{"compound": "ordered Sr₀.₈Ca₀.₂O", "space_group": "I4/m", "method": "the study of doping limits (r²SCAN, against HSE06's band edges)", "n-type doping limit below the conduction-band bottom [eV]": -0.05, "p-type doping limit above the valence-band top [eV]": 0.26}
{"compound": "ordered Hg₀.₇₅Zn₀.₂₅S", "space_group": "P4̄3m", "method": "the study of doping limits (r²SCAN+rVV10, against HSE06's band edges)", "n-type doping limit below the conduction-band bottom [eV]": -0.57}
{"compound": "Cs2GeTe4", "space_group": "Pnma", "method": "the study of doping limits (r²SCAN+rVV10, against HSE06's band edges)", "n-type doping limit below the conduction-band bottom [eV]": -0.31}
{"compound": "Cu₂CdGeSe₂S₂", "space_group": "C2", "method": "the study of doping limits (r²SCAN, against HSE06's band edges)", "n-type doping limit below the conduction-band bottom [eV]": 0.41, "p-type doping limit above the valence-band top [eV]": 0.07, "higher doping limit [eV]": 0.41}
{"compound": "KBiP₂S₆", "space_group": "P2₁", "method": "the study of doping limits (r²SCAN+rVV10, against HSE06's band edges)", "n-type doping limit below the conduction-band bottom [eV]": 0.92}
{"compound": "Zn₂GeSiP₄", "space_group": "I4̄", "method": "the study of doping limits (r²SCAN, against HSE06's band edges)", "n-type doping limit below the conduction-band bottom [eV]": 0.089, "p-type doping limit above the valence-band top [eV]": -0.05}
{"compound": "Ag2HgSnSeS3", "space_group": "Cm", "method": "the study of doping limits (r²SCAN, against HSE06's band edges)", "n-type doping limit below the conduction-band bottom [eV]": -0.10, "p-type doping limit above the valence-band top [eV]": 0.25, "higher doping limit [eV]": 0.25}
{"compound": "K₂CuTaO₄", "space_group": "P4/mmm", "method": "the study of doping limits (r²SCAN, against HSE06's band edges)", "n-type doping limit below the conduction-band bottom [eV]": 0.68}
{"compound": "InS", "space_group": "Pnnm", "method": "the study of doping limits (r²SCAN, against HSE06's band edges)", "n-type doping limit below the conduction-band bottom [eV]": -0.21, "p-type doping limit above the valence-band top [eV]": 0.36}
{"compound": "Zn3(AsO4)2", "space_group": "P21/c", "method": "the study of doping limits (r²SCAN, against HSE06's band edges)", "n-type doping limit below the conduction-band bottom [eV]": 0.53, "p-type doping limit above the valence-band top [eV]": 1.46}
{"compound": "wurtzite-derived Mg₂SbN₃", "space_group": "Cmc2₁", "method": "the study of doping limits (r²SCAN+rVV10, against HSE06's band edges)", "n-type doping limit below the conduction-band bottom [eV]": -0.61, "p-type doping limit above the valence-band top [eV]": 0.83, "lower doping limit [eV]": -0.61}
{"compound": "ZnAs2", "space_group": "P43212", "method": "the study of doping limits (r²SCAN, against HSE06's band edges)", "n-type doping limit below the conduction-band bottom [eV]": -0.09, "p-type doping limit above the valence-band top [eV]": -0.29}
{"compound": "ZnAl₂Se₄", "space_group": "I4̄", "method": "the study of doping limits (r²SCAN+rVV10, against HSE06's band edges)", "n-type doping limit below the conduction-band bottom [eV]": 0.49, "p-type doping limit above the valence-band top [eV]": 0.86}
{"compound": "CdSnSbP", "space_group": "Cc", "method": "the study of doping limits (r²SCAN+rVV10, against HSE06's band edges)", "n-type doping limit below the conduction-band bottom [eV]": -0.28, "p-type doping limit above the valence-band top [eV]": -0.08, "lower doping limit [eV]": -0.28}
{"compound": "Ag₂ZnSiO₄", "space_group": "Pc", "method": "the study of doping limits (r²SCAN, against HSE06's band edges)", "n-type doping limit below the conduction-band bottom [eV]": 0.137, "p-type doping limit above the valence-band top [eV]": 0.86}
{"compound": "Ca₅P₈", "space_group": "C2/m", "method": "the study of doping limits (r²SCAN, against HSE06's band edges)", "n-type doping limit below the conduction-band bottom [eV]": -0.232, "p-type doping limit above the valence-band top [eV]": -0.08}